interstitial oxygen in amorphous InGaZnO<sub>4</sub> quenched at 270 K/ps (at a site where it rests at charge 0 as a peroxide ion, with O bonded to In at 2.17 Å, In at 2.23 Å, In at 2.24 Å, and O bonded to Ga at 1.90 Å, In at 2.25 Å) was studied in HISS (remark: a learned potential made the glass; not checked against measurements, and a related check on crystals missed; one site in one model), where its (0/−2) defect level below the bottom of the conduction band equals 1.46 eV and its (0/−2) defect level above the top of the valence band equals 1.86 eV.

N on O's site in amorphous In-Ga-Zn oxide (In:Ga:Zn = 2:2:1) (at an O site originally bonded to Ga at 1.83 Å, Ga at 1.87 Å, In at 2.19 Å) was studied in HISS (remark: a learned potential made the glass; not checked against measurements, and a related check on crystals missed; a single hole may be bound too weakly; one site in one model), where its (+1/0) defect level below the bottom of the conduction band equals 1.56 eV, its (0/−1) defect level below the bottom of the conduction band equals 0.99 eV, its (+1/0) defect level above the top of the valence band equals 1.95 eV and its (0/−1) defect level above the top of the valence band equals 2.52 eV.

substitutional F on the O site in amorphous In-Zn-O (In:Zn = 1:1) (at the oxygen site bound to zinc at 1.87 and 1.95 Å and to indium at 2.03 Å before defect formation) was studied in HISS (remark: a learned potential made the glass; not checked against measurements; one site in one model), where its (+1/−1) defect level below the bottom of the conduction band equals -0.17 eV.

a-InGaZnO (In:Ga:Zn = 1:3:2) with one O atom replaced by F (at the oxygen site bound to gallium at 1.82 and 1.83 Å and to zinc at 1.99 Å before defect formation) was studied in r2SCAN (remark: a learned potential made the glass; not checked against measurements; one site in one model; the ion has left its site, so it's more like an interstitial near a neutral vacancy), where its (+1/−1) defect level below the bottom of the conduction band equals -0.43 eV.

Within HSE06, substitutional N on the O site in amorphous Ga-Zn-O (Ga:Zn = 1:1) (fourfold O site in the pristine host, with Ga at 1.91 Å and Zn at 1.98, 2.00 and 2.02 Å) (remark: a learned potential made the glass; not checked against measurements, and a related check on crystals missed; the RPA puts such levels lower in energy; one site in one model) is found to have a (+1/−1) defect level below the bottom of the conduction band of 0.89 eV.

Within r2SCAN, F on O's site in amorphous In-Zn oxide (In:Zn = 2:1) (at an O site originally bonded to Zn at 1.90 Å, In at 2.05 Å, In at 2.08 Å) (remark: a learned potential made the glass; not checked against measurements; one site in one model; the ion has left its site, so it's more like an interstitial near a neutral vacancy; in a larger cell the conduction band may take its electrons; includes a lasting rearrangement of the glass) is found to have a (+1/−1) defect level below the bottom of the conduction band of -1.11 eV.

Within HSE06, a-InGaZnO (In:Ga:Zn = 1:1:2) with one O atom replaced by N (O site coordinated by one Ga (1.92 Å), two Zn (1.94, 2.03 Å) and one In (2.20 Å) in the pristine host) (remark: a learned potential made the glass; not checked against measurements, and a related check on crystals missed; the RPA puts such levels lower in energy; one site in one model) is found to have a (+1/−1) defect level below the bottom of the conduction band of 1.01 eV.

a-InGaZnO (In:Ga:Zn = 3:1:1) with one O atom replaced by N (fourfold O site in the pristine host, with Zn at 2.07 Å and In at 2.12, 2.16 and 2.22 Å) was studied in HSE06 (relaxed in HSE06) (remark: a learned potential made the glass; not checked against measurements, and a related check on crystals missed; the RPA puts such levels lower in energy; one site in one model), where its (+1/−1) defect level below the bottom of the conduction band equals 0.85 eV.

Within r2SCAN, F on O's site in amorphous In-Ga-Zn oxide (In:Ga:Zn = 10:1:1) (at an O site originally bonded to Ga at 1.87 Å, In at 2.19 Å, In at 2.31 Å) (remark: a learned potential made the glass; not checked against measurements; one site in one model; in a larger cell the conduction band may take its electrons; includes a lasting rearrangement of the glass) is found to have a (+1/−1) defect level below the bottom of the conduction band of -1.54 eV.

molecular O<sub>2</sub> trapped interstitially in an amorphous In/Ga/Zn oxide, In:Ga:Zn = 1:2:1 (mean over sites next to voids) was studied in HSE06 (remark: a learned potential made the glass; not checked against measurements, and a related check on crystals missed), where its (0/−2) defect level below the bottom of the conduction band equals 0.67 eV, its (0/−1) defect level below the bottom of the conduction band equals 0.83 eV and its (−1/−2) defect level below the bottom of the conduction band equals 0.51 eV.

an O vacancy in amorphous In-Ga oxide (In:Ga = 1:2) (180-atom sample no. 4) was studied in r2SCAN (remark: a learned potential made the glass; not checked against measurements; the RPA puts such levels lower in energy; corrected for the glass's own relaxation), where its depth of the thermodynamic transition level ε(+2/0) below the CBM, using the most stable site for each charge equals -0.41 eV.

Within HSE06, interstitial O in amorphous In-Ga oxide (In:Ga = 3:1) (at a site where it rests at charge 0 as a peroxide ion, with O bonded to In at 2.23 Å, In at 2.24 Å, and O bonded to In at 2.07 Å, In at 2.17 Å) (remark: a learned potential made the glass; not checked against measurements, and a related check on crystals missed; the RPA puts such levels lower in energy; one site in one model) is found to have a (0/−2) defect level below the bottom of the conduction band of 0.67 eV.

Within HISS, N on O's site in amorphous In-Zn oxide (In:Zn = 1:2) (at an O site originally bonded to Zn at 1.86 Å, Zn at 1.90 Å, Zn at 1.90 Å) (remark: a learned potential made the glass; not checked against measurements, and a related check on crystals missed; one site in one model) is found to have a (+1/−1) defect level below the bottom of the conduction band of 0.82 eV and a (+1/−1) defect level above the top of the valence band of 2.31 eV.

Within HSE06, oxygen vacancy in amorphous In–Ga–O (In:Ga = 1:1) (independent structural model 3 with 180 atoms) (remark: a learned potential made the glass; not checked against measurements; the RPA puts such levels lower in energy; corrected for the glass's own relaxation) is found to have a depth of the thermodynamic transition level ε(+2/0) below the CBM, using the most stable site for each charge of -0.37 eV.

molecular O<sub>2</sub> trapped interstitially in an amorphous In/Ga/Zn oxide, In:Ga:Zn = 2:1:2 (site: beside a void, species at charge 0: triplet O<sub>2</sub>, metal bonds: Zn at 2.45 Å for one O, none for the other O) was studied in r2SCAN (remark: a learned potential made the glass; not checked against measurements, and a related check on crystals missed; one site in one model), where its (−1/−2) defect level below the bottom of the conduction band equals 0.11 eV.

vacancy–impurity complex O_B–V_N in 2D h-BN (free-standing monolayer) was studied in HSE06 (remark: the same atoms are lower as another defect; the conduction band edge is a weakly bound state; such values missed their lab check), where its (0/−1) defect level below the bottom of the conduction band equals 0.58 eV.